Calculated properties

TiVPt3Si5 [P3m1], Fe substituting for Pt (site 3 of 3), 1 in 9 by r2SCAN+rVV10 -> density of electronic states g(E) within roughly 0.4 eV on either side of the Fermi level 0.470 states/eV per atom
Sr2WAgO6 [C2/m], neutral Sr vacancy, 30-atom cell, from the pure elements by DFT-PBEsol -> ΔEf 7.22 eV